compound; symmetry; system; theory; result
ordered Ga0.4Al0.6As; Cm; -; HSE06; "a-axis lattice constant 13.31 Å; b 4.015 Å; length of lattice vector c 9.829 Å; ρ 4.324 g/cm^3; ⟨dNN⟩ 2.456 Å; β angle of the conventional unit cell 119.5 deg"
BaIrPb; P4/nmm; at 2 GPa; r2SCAN; "a-axis lattice constant 4.626 Å; length of lattice vector c 7.905 Å; ρ 10.54 g/cm^3; ⟨dNN⟩ 2.969 Å; shortest Pb–X distance (X in the first shell) 2.764 Å; maximum first-shell bond length around lead 2.764 Å"